Computed values

Within HSE06 on r2SCAN geometries, shear displacement of 1/2[11̄0] across the (111) slip plane in AlSb (F4̄3m) (in the shuffle set, under 3% compressive strain along the plane's normal, counting the work against that constant stress) (remark: not checked against measurements) is found to have an unstable stacking fault energy γ_usf with in-plane relaxation also allowed of 889 mJ/m².

Within r²SCAN, shear displacement of 1/3[21̄1̄0] across the (0001) slip plane in InN (P6₃mc) (in the shuffle set) (remark: not checked against measurements) is found to have an unstable stacking fault energy γ_usf with in-plane relaxation also allowed of 1458 mJ/m² and a normalized displacement at the GSFE curve maximum, with sideways relaxation also allowed of 0.5.

Glide by [010] on the (101) slip plane of TiGe₂ (Fddd) (between atomic planes 1.03 Å apart, axes b < a < c) was studied in PBEsol on r2SCAN geometries (remark: not checked against measurements), where its unstable stacking energy, atoms relaxed only perpendicular to the fault plane equals 2282 mJ/m².

Slip by [001] on (110) in CuPd (Pm-3m) was studied in r²SCAN (remark: not checked against measurements; the true top may lie between two points), where its unstable stacking fault energy γ_usf with in-plane relaxation also allowed equals 438 mJ/m² and its normalized displacement at the GSFE curve maximum, with sideways relaxation also allowed equals 0.26.

Slip by [100] on (011) in W (Pm-3n) (between atomic planes 0.89 Å apart) was studied in r²SCAN (remark: not checked against measurements), where its unstable stacking energy, atoms relaxed only perpendicular to the fault plane equals 2901 mJ/m², its fractional slip displacement at the energy maximum, relaxed only along the plane normal equals 0.5 and its ideal shear strength (atoms relaxed only normal to the slip plane) equals 31.49 GPa.

Shear displacement of 1/2[11̄0] across the (111) slip plane in ZnS (F4̄3m) (in the shuffle set, with 10×10²⁰ free holes per cm³) was studied in r²SCAN (remark: not checked against measurements), where its unstable stacking energy, atoms relaxed only perpendicular to the fault plane equals 945 mJ/m², its fractional slip displacement at the energy maximum, relaxed only along the plane normal equals 0.5 and its ideal shear strength (atoms relaxed only normal to the slip plane) equals 8.40 GPa.

Within LDA on r2SCAN geometries, glide by [001] on the (110) slip plane of RuAl (Pm3̄m) (under 3% tensile strain along the plane's normal, counting the work against that constant stress) (remark: not checked against measurements) is found to have an unstable stacking energy, atoms relaxed only perpendicular to the fault plane of 933 mJ/m².

Within HSE06 on r2SCAN geometries, slip by 1/2[1-10] on (111) in BAs (F-43m) (in the glide set) (remark: not checked against measurements) is found to have an unstable stacking fault energy γ_usf with in-plane relaxation also allowed of 2614 mJ/m².

Within HSE06 on r2SCAN geometries, shear displacement of 1/2[11̄0] across the (111) slip plane in PbSe (Fm3̄m) (remark: not checked against measurements; the crystal is soft or unstable, so it depends on the cell's height) is found to have an unstable stacking energy, atoms relaxed only perpendicular to the fault plane of 460 mJ/m².

Within PBEsol on r2SCAN geometries, slip by [100] on (011) in In (I4/mmm) (remark: not checked against measurements) is found to have an unstable stacking energy, atoms relaxed only perpendicular to the fault plane of 77.9 mJ/m².

Slip by 1/2[1-10] on (110) in HfN (Fm-3m) (under 3% tensile strain along the plane's normal, counting the work against that constant stress) was studied in RPBE on r2SCAN geometries (remark: not checked against measurements), where its unstable stacking energy, atoms relaxed only perpendicular to the fault plane equals 688 mJ/m².

Within PBEsol on r2SCAN geometries, slip by 1/3[2-1-10] on (01-12) in AuSn (P63/mmc) (between atomic planes 1.50 Å apart) (remark: not checked against measurements) is found to have an unstable stacking energy, atoms relaxed only perpendicular to the fault plane of 667 mJ/m².